Simulation summary

We ran revPBE on the V_P[0] defect in LaFe4P12 (Im-3) (periodic cell with 34 atoms) and found that its average DOS within approximately ±0.4 eV of the Fermi level is 0.241 states/eV per atom. We ran DFT-PBEsol on α-ZrSi and found that its average DOS within approximately ±0.2 eV of the Fermi level is 0.266 states/eV per atom. When Cd2HgZn3Se3Te3 (P31m) is calculated with Stillinger-Weber (force field), the compression modulus is 56 GPa. When the Hf_Sn defect in 2H-SnS2 (1 of 9 replaced) is calculated with HSE06@PBE, the computed largest energy gap near the Fermi level is 1.826 eV and the computed ε(lowest unoccupied) − ε(highest occupied) is 1.826 eV. When SnS2 (P-3m1) is measured, the band gap is 2.1 eV (n-type). We ran PBE+D3(BJ) on a neutral Nb vacancy in WNbSe2Te2 (P3m1) (24-atom cell) and found that its average outward displacement of the defect's nearest neighbors is -0.008 Å and its maximum change in position of a host atom is 0.160 Å. We ran LDA+U on the (100) surface of TiGeO4 (Pmn21) (5.8 Å film) and found that its IP is 8.04 eV. We ran DFT-r2SCAN on hexagonal Y2O3 (P-3m1) and found that its computed lowest direct band-gap energy E_dir is 5.111 eV. Measurements on Y2O3 (cubic, Ia-3) find a band gap of 5.6 eV. When Zn substituting for Al in ThRhAl (P-62m) (16.7% Zn) is calculated with DFT-r2SCAN, the average DOS within approximately ±0.4 eV of the Fermi level is 0.644 states/eV per atom.